First-principles data

compound & symmetry & case & functional & remark & result \\
\hline
cubic Y2O3 & Ia-3 & As on Y's site, site 8a at 0 0 0, in the growth that favours it most & r2SCAN with HSE06 band edges & - & formation energy with Fermi level at valence band top (charge +2) -3.27 eV; formation energy with Fermi level at valence band top (charge +1) -0.24 eV; formation energy with Fermi level at valence band top (charge 0) 1.70 eV; formation energy with Fermi level at valence band top (charge -1) 6.52 eV; formation energy with Fermi level at valence band top (charge -2) 10.46 eV \\
TiCoAs & Pnma & neutral Ti vacancy, Ti-rich & r2SCAN meta-GGA & - & unrelaxed formation energy 2.79 eV \\
YLiSiO$_{4}$ & #14 & (12$\bar{1}$) facet, outermost layer Li, subsurface O, O, 2 O, 2 O, O, O and LiY$_{2}$Si$_{2}$, from the bulk band edges & HSE06 hybrid DFT & - & ionization potential 7.6 eV \\
α-BiMn & - & (0001) facet, outermost layer a half layer of Bi, subsurface Mn & r2SCAN meta-GGA & - & tensile surface stress averaged over directions 0.7 N/m \\
SrSc2S4 & Pnma & interstitial S, in the growth that favours it most & r2SCAN with HSE06 band edges & further charges may be stable & formation energy with Fermi level in mid gap 1.45 eV \\
molybdenite (MoS$_{2}$) & #194 & V$_{Mo}$ center & HSE06 hybrid DFT & v_Mo(-3) may not be converged & transition level above valence band (-2/-3) 1.42 eV; transition level below conduction band (-2/-3) 0.02 eV \\
Al2O3 & - & N migration by the vacancy mechanism, corundum, on O's site, paired with a vacancy of O, charge -1 & HSE06 hybrid DFT & At the highest saddle the closed shell isn't the lowest electronic state; this method missed its lab check & migration barrier (in all three dimensions) 5.21 eV \\
Cd$_{2}$MgSe$_{2}$S & #36 & In$_{Cd}$ center & DD-RSH-CAM & further charges may be stable & transition level above valence band (+1/0) 3.10 eV; transition level below conduction band (+1/0) 0.04 eV \\
SrIrIn6 & Pmma & (001) surface, ending in half a plane of In over In & r2SCAN meta-GGA & - & work function 4.2 eV \\
KSi$_{2}$P$_{3}$ & #15 & H$_{i}$ center, defect formation energy minimized over growth conditions & r2SCAN with HSE06 band edges & - & formation energy with Fermi level in mid gap 0.59 eV \\
PmPr$_{2}$Cs$_{3}$S$_{6}$ & #12 & Tb$_{Pr}$ center & r2SCAN+rVV10 with HSE06 band edges & - & emission width at 300 K (electron capture at charge +1) 0.46 eV \\
B-type Dy$_{2}$O$_{3}$ & - & V$_{Dy}$ center, 4i Wyckoff site with reduced coordinates (0.19, 0, 0.14) & r2SCAN with HSE06 band edges & - & unpaired electrons outside 4f shells (charge -2) 1; unpaired electrons outside 4f shells (charge -3) 0.00 \\